{"compound": "gas-phase dissociative electron attachment e⁻ + WO2(OiPr)2 → WO2(OiPr)⁻ + OiPr", "method": "PBE0-D3(BJ)//ωB97X-D3(BJ)", "remark": "not checked against measurements", "thermodynamic energy threshold E_thr at 0 K [eV]": 2.77}
{"compound": "zirconium nitride", "space_group": "Fm-3m", "system": "slip by 1/2[1-10] on the (110) plane, under 3% compressive strain along the plane's normal, counting the work against that constant stress", "method": "r2SCAN", "remark": "not checked against measurements", "γ_us (normal relaxation only) [mJ/m²]": 2011, "u_max/u_slip on the γ-line, with relaxation only perpendicular to the slip plane": 0.5, "peak restoring shear stress from the GSFE curve, normal-only relaxation [GPa]": 29.37}
{"compound": "sixfold-coordinated site on GaF3(01-12)", "system": "reaction Ga* + 3 F* + SiCl4(g) → Ga vacancy + GaF2Cl(g) + SiFCl3(g) at a top Ga atom (originally bonded to 6 F), 2.01 nm² cell", "method": "ωB97M-V//r2SCAN+rVV10", "remark": "r2SCAN+rVV10 missed its lab check on which materials etch", "ΔE_rxn per atom removed (overall reaction) [eV]": 3.44}
{"compound": "α-cristobalite SiO2(101) with 4.9 single silanols per nm²", "system": "band of the antisymmetric deformation of CH3 bonded to N (the higher in wavenumber of 2 such; 3 modes per cell) at the reacting site after the step O-Hf(C5H5)(NMe2)2* → O-HfH(C5H5)(NMe2)* + MeN=CH2 (earlier: HfCp(NMe2)3 binds at O-H and loses NMe2 as HNMe2), 1.6 nm² cell", "method": "rev-vdW-DF2", "remark": "not checked against measurements; the product may have lower forms", "absolute IR intensity A per cell (E-field perpendicular to the surface) [km/mol]": 8.1}
{"compound": "pristine NiAl(110)", "system": "C atom (bonded to 3 H and Al; one of 2 alike) of intact adsorbed AlMe2Cl, coverage 1.08 per nm²", "method": "PBEsol ΔSCF on r2SCAN+rVV10 geometries", "remark": "not checked against measurements", "C 1s core-level shift with respect to C bound to 3 H and Al in gaseous dimethylaluminum chloride, after addition of the adsorbate-free surface work function [eV]": -2.26}
{"compound": "2H-WSe2 (P63/mmc) substitutionally doped with tantalum to 3.2×10²⁰ cm⁻³ (2% of the tungsten sites)", "system": "bulk layered crystal, periodic array of neutral dopants, at the undoped r2SCAN+rVV10 lattice, no spin-orbit coupling", "method": "r2SCAN on r2SCAN+rVV10 geometries", "remark": "not checked against measurements; the sampled k-points may miss some valleys", "E_VBM − E_F of the pure host at equal hole concentration with a homogeneous compensating background charge [eV]": 0.199}
{"compound": "Cr3Si-type trimolybdenum silicide", "system": "(001) top surface, current in that plane and perpendicular to [100], single crystal with fully diffuse surfaces", "method": "r2SCAN + a Boltzmann size-effect model", "remark": "not checked against measurements; its bulk resistivity comes from a calculation that missed its lab check", "resistivity of a 5 nm wide square wire at 295 K [uOhm cm]": 33.4, "resistivity of a 10 nm wide square wire at 295 K [uOhm cm]": 22.9, "resistivity of a 20 nm wide square wire at 295 K [uOhm cm]": 17.6}
{"compound": "the gas-phase silylation Hf(CH3O)4 + Si2H6 → Hf(CH3O)3(SiH3) + SiH3OCH3", "method": "ωB97X-D3(BJ)", "ΔS of reaction at 1 bar and 298 K [J/(mol K)]": 23.5, "zero-point energy difference (products minus reactants) [kJ mol⁻¹]": 3.4}
{"compound": "lithium", "space_group": "Fm-3m", "system": "(110) top surface, current in that plane and perpendicular to [1-10], single crystal with fully diffuse surfaces", "method": "r2SCAN + a Boltzmann size-effect model", "remark": "not checked against measurements", "resistivity of a 5 nm wide square wire at 295 K [uOhm cm]": 26.0, "resistivity of a 10 nm wide square wire at 295 K [uOhm cm]": 17.2, "resistivity of a 20 nm wide square wire at 295 K [uOhm cm]": 12.8}
{"compound": "amorphous In-Ga oxide (In:Ga = 2:1)", "system": "O atom (bonded to 2 In and 2 Ga; 3.32 Å from the defect) at an O vacancy holding two H (charge 0; as two H on metals; the missing O was bonded to 3 In and 1 Ga; nearest metals Ga at 1.9 Å, In at 2.2 Å, In at 2.3 Å, In at 2.5 Å and In at 3.4 Å)", "method": "r2SCAN", "remark": "not checked against measurements; a learned potential made the glass; with the core hole its sign may differ", "initial-state O 1s core-level shift (CLS) from the mean O binding energy in the defect-free film [eV]": 0.51, "initial-state O 1s core-level binding energy shift relative to the same atom in the defect-free structure [eV]": 0.02}
{"compound": "loss of OH from gas-phase SeO2(OH)2⁺ to form SeO2(OH)⁺", "method": "ωB97M-V//ωB97X-D3(BJ)", "remark": "not checked against measurements", "0 K dissociation energy [eV]": 1.93}
{"compound": "ruthenium aluminide", "space_group": "Pm-3m", "system": "Co substituting for Al, rich limits set by the pure elements or spontaneous vacancies, ignoring other compounds", "method": "RPBE on r2SCAN geometries", "remark": "not checked against measurements", "E_sol(Co), Ru-rich, μ_Co = E_bulk(Co) [eV]": 0.66, "E_sol(Co), Al-rich, μ_Co = E_bulk(Co) [eV]": 1.93}
{"compound": "isolated Ne⁰–Rh⁰ atom pair", "system": "lowest electronic state found, head-on collision, by centre-of-mass energy", "method": "scalar-relativistic PBE0", "remark": "not checked against measurements", "internuclear separation at closest approach for E = 1000 eV [Å]": 0.4814, "internuclear separation at closest approach for E = 3000 eV [Å]": 0.3153}
{"compound": "an antiparallel bilayer of PtSe2 in AbC AcB stacking", "system": "at -4% biaxial strain, sites lettered from the bottom, anions in capitals", "method": "optB86b-vdW", "remark": "not checked against measurements", "calculated bandgap [eV]": 0.62}
{"compound": "amorphous InGaZnO4 of low density (4.75 g/cm³)", "system": "Zn atom (bonded to 4 O; 3.79 Å from the defect) at interstitial H (charge -1; as a hydroxyl; nearest metals Zn at 2.5 Å, Zn at 2.5 Å, Zn at 3.2 Å, Ga at 3.6 Å and In at 3.6 Å)", "method": "r2SCAN", "remark": "such values missed their lab check; a learned potential made the glass; metals trap two of the electrons, and in HSE06 such forms are almost never as stable as charge +1", "electric quadrupole interaction constant C_Q(⁶⁷Zn) [MHz]": -25.5, "η_Q": 0.29}
{"compound": "monolayer of MoS2, then modified (added O: 0.7 per nm²)", "system": "recoil ejection of SO from the surface, kick along the outward normal to the group SO as a whole, which has 3 S-Mo bonds to the surface and whose S lies 1.47 Å below the highest atom, 1.40 nm² cell at 0 K, one trajectory after a recoil of 4.398 eV", "method": "r2SCAN molecular dynamics", "SO displacement along the outward normal at t = 14 fs [Å]": 0.540, "SO displacement along the outward normal at t = 34.02 fs [Å]": 1.03, "SO displacement along the outward normal at t = 91.02 fs [Å]": 1.52, "SO displacement along the outward normal at t = 151.01 fs [Å]": 2.02}